{"formula": "Ba3(BO3)As", "sg": "P63/mmc", "case": "(10-12) surface", "xc": "band alignment in G0W0 (on r2SCAN's bands)", "remark": "about 0.8 eV more on a face of like energy", "G0W0 ionization potential of the most stable surface [eV]": 3.03, "electron affinity from one-shot GW [eV]": 0.11}
{"formula": "Na4(AsO4)(OH)", "sg": "Pnma", "case": "(100)-oriented surface", "xc": "band alignment in G0W0 (on r2SCAN's bands)", "remark": "about 1.2 eV less on a face of like energy", "G0W0 ionization potential of the most stable surface [eV]": 8.92, "electron affinity from one-shot GW [eV]": 1.51}
{"formula": "tuite (TCP)", "case": "(0001)-oriented surface", "xc": "band alignment in G0W0 (on r2SCAN's bands)", "remark": "about 3.2 eV more on a face of like energy", "G0W0 ionization potential of the most stable surface [eV]": 6.59, "one-shot GW electron affinity at the most stable facet [eV]": -2.40}
{"formula": "Bi2Te2S(100) slab", "sg": "Pnma", "xc": "band alignment in G0W0 (on r2SCAN's bands)", "G0W0 ionization potential of the most stable surface [eV]": 5.64, "electron affinity from one-shot GW [eV]": 4.64}
{"formula": "Ba4Zr3O10(001) slab", "sg": "I4/mmm", "xc": "band alignment in G0W0 (on r2SCAN's bands)", "G0W0 ionization potential of the most stable surface [eV]": 5.22, "one-shot GW electron affinity at the most stable facet [eV]": 0.00}
{"formula": "CsLaTe2(10-14) slab", "sg": "R-3m", "xc": "band alignment in G0W0 (on r2SCAN's bands)", "G0W0 ionization potential of the most stable surface [eV]": 5.36, "electron affinity from one-shot GW [eV]": 2.69}
{"formula": "BaC2O2N4·3H2O(100) slab", "sg": "P21/c", "xc": "band alignment in G0W0 (on r2SCAN's bands)", "remark": "about 0.7 eV more on a face of like energy", "G0W0 ionization potential of the most stable surface [eV]": 8.14, "one-shot GW electron affinity at the most stable facet [eV]": 0.36}
{"formula": "CaPdF4(100) slab", "sg": "I4/mcm", "xc": "band alignment in G0W0 (on r2SCAN's bands)", "G0W0 ionization potential of the most stable surface [eV]": 8.78, "one-shot GW electron affinity at the most stable facet [eV]": 3.87}
{"formula": "pseudowollastonite-type strontium metasilicate(10-1) slab", "xc": "band alignment in G0W0 (on r2SCAN's bands)", "G0W0 ionization potential of the most stable surface [eV]": 9.19, "one-shot GW electron affinity at the most stable facet [eV]": 1.31}
{"formula": "Sr2MoO5(101) slab", "sg": "Pnma", "xc": "band alignment in G0W0 (on r2SCAN's bands)", "remark": "the crystal distorts in a learned potential", "G0W0 ionization potential of the most stable surface [eV]": 6.33, "one-shot GW electron affinity at the most stable facet [eV]": 2.30}
{"formula": "LuOI", "sg": "P4/nmm", "case": "(001) surface", "xc": "band alignment in G0W0 (on r2SCAN's bands)", "G0W0 ionization potential of the most stable surface [eV]": 7.68, "electron affinity from one-shot GW [eV]": 2.56}
{"formula": "RbK2TbV2O8", "sg": "P-3m1", "case": "(0001) surface", "xc": "band alignment in G0W0 (on r2SCAN's bands)", "remark": "4f levels left out", "G0W0 ionization potential of the most stable surface [eV]": 7.57, "one-shot GW electron affinity at the most stable facet [eV]": 1.56}
{"formula": "KAg2AsSe4(101) slab", "sg": "I-42m", "xc": "band alignment in G0W0 (on r2SCAN's bands)", "remark": "about 1.1 eV more on a face of like energy", "G0W0 ionization potential of the most stable surface [eV]": 4.37, "electron affinity from one-shot GW [eV]": 3.53}
{"formula": "double perovskite Ba2YBiO6(100) slab", "xc": "band alignment in G0W0 (on r2SCAN's bands)", "G0W0 ionization potential of the most stable surface [eV]": 6.11, "one-shot GW electron affinity at the most stable facet [eV]": 1.69}
{"formula": "Ba5Ta4O15", "sg": "P-3m1", "case": "(0001) surface", "xc": "band alignment in G0W0 (on r2SCAN's bands)", "G0W0 ionization potential of the most stable surface [eV]": 6.22, "one-shot GW electron affinity at the most stable facet [eV]": 1.15}
{"formula": "Ba2CaMoO6(100) slab", "sg": "Fm-3m", "xc": "band alignment in G0W0 (on r2SCAN's bands)", "remark": "edges about 0.4 eV deeper on a face of like energy", "G0W0 ionization potential of the most stable surface [eV]": 6.15, "one-shot GW electron affinity at the most stable facet [eV]": 2.26}
{"formula": "RaSr3Ti4O12(100) slab", "sg": "I4mm", "xc": "band alignment in G0W0 (on r2SCAN's bands)", "remark": "from the mean of two faces 3.1 eV apart", "G0W0 ionization potential of the most stable surface [eV]": 5.87, "electron affinity from one-shot GW [eV]": 2.26}
{"formula": "ScAl7N8", "sg": "Cm", "case": "(001) surface", "xc": "band alignment in G0W0 (on r2SCAN's bands)", "G0W0 ionization potential of the most stable surface [eV]": 6.82, "one-shot GW electron affinity at the most stable facet [eV]": 0.84}
{"formula": "defect chalcopyrite zinc aluminum telluride(100) slab", "xc": "band alignment in G0W0 (on r2SCAN's bands)", "remark": "about 0.4 eV less on a face of like energy", "G0W0 ionization potential of the most stable surface [eV]": 7.01, "one-shot GW electron affinity at the most stable facet [eV]": 4.05}
{"formula": "yttrium indate(11-20) slab", "sg": "P63cm", "xc": "band alignment in G0W0 (on r2SCAN's bands)", "G0W0 ionization potential of the most stable surface [eV]": 7.20}
{"formula": "Sc3Si6N11(110) slab", "sg": "P4bm", "xc": "band alignment in G0W0 (on r2SCAN's bands)", "remark": "the crystal distorts in a learned potential", "G0W0 ionization potential of the most stable surface [eV]": 5.29, "electron affinity from one-shot GW [eV]": 1.04}
{"formula": "InGaAl2O6", "sg": "C2/m", "case": "(100) surface", "xc": "band alignment in G0W0 (on r2SCAN's bands)", "G0W0 ionization potential of the most stable surface [eV]": 8.50, "one-shot GW electron affinity at the most stable facet [eV]": 3.31}
{"formula": "ordered Hg0.2Cd0.8Te(120) slab", "sg": "I-4", "xc": "band alignment in G0W0 (on r2SCAN's bands)", "G0W0 ionization potential of the most stable surface [eV]": 6.16, "electron affinity from one-shot GW [eV]": 4.78}
{"formula": "BaSr2MgSi2O8(01-11) slab", "sg": "P-3m1", "xc": "band alignment in G0W0 (on r2SCAN's bands)", "remark": "about 2.4 eV more on a face of like energy", "G0W0 ionization potential of the most stable surface [eV]": 5.79, "one-shot GW electron affinity at the most stable facet [eV]": -2.14}
{"formula": "weberite-type Na2Te2O7(010) slab", "xc": "band alignment in G0W0 (on r2SCAN's bands)", "remark": "about 1.0 eV more on a face of like energy", "G0W0 ionization potential of the most stable surface [eV]": 8.48, "one-shot GW electron affinity at the most stable facet [eV]": 4.94}
{"formula": "CdAlBiTe", "sg": "R3m", "case": "(11-20) surface", "xc": "band alignment in G0W0 (on r2SCAN's bands)", "G0W0 ionization potential of the most stable surface [eV]": 5.41, "one-shot GW electron affinity at the most stable facet [eV]": 4.62}
{"formula": "Ba2TiS4(001) slab", "sg": "Pnma", "xc": "band alignment in G0W0 (on r2SCAN's bands)", "G0W0 ionization potential of the most stable surface [eV]": 5.69, "electron affinity from one-shot GW [eV]": 2.14}
{"formula": "BaCd2Cl6(10-11) slab", "sg": "P-31m", "xc": "band alignment in G0W0 (on r2SCAN's bands)", "G0W0 ionization potential of the most stable surface [eV]": 9.49, "one-shot GW electron affinity at the most stable facet [eV]": 2.92}
{"formula": "alpha-beryllium sulphate(100) slab", "xc": "band alignment in G0W0 (on r2SCAN's bands)", "G0W0 ionization potential of the most stable surface [eV]": 12.15, "one-shot GW electron affinity at the most stable facet [eV]": 0.98}
{"formula": "Tb(SeO3)I(010) slab", "sg": "Pnma", "xc": "band alignment in G0W0 (on r2SCAN's bands)", "remark": "4f levels left out", "G0W0 ionization potential of the most stable surface [eV]": 8.16, "one-shot GW electron affinity at the most stable facet [eV]": 2.47}
{"formula": "thallium magnesium trifluoride fluoroperovskite(100) slab", "xc": "band alignment in G0W0 (on r2SCAN's bands)", "G0W0 ionization potential of the most stable surface [eV]": 7.87, "electron affinity from one-shot GW [eV]": 0.84}
{"formula": "Al2GeSe(110) slab", "sg": "I-42d", "xc": "band alignment in G0W0 (on r2SCAN's bands)", "G0W0 ionization potential of the most stable surface [eV]": 6.00, "one-shot GW electron affinity at the most stable facet [eV]": 3.90}